Q: What does DFT (PBEsol) give for neutral Zn on the Pt site (Zn_Pt) in IrPt2Zn (Cmmm, No. 65) (32-atom cell, chemical potentials of the pure elements)?
A: The E_form is 0.1 eV.

Q: What does DFT-LDA give for Hf2TiSSe5 (P1, No. 1)?
A: The density of states N(E) averaged over approximately EF ± 0.4 eV is 0.205 states/eV per atom.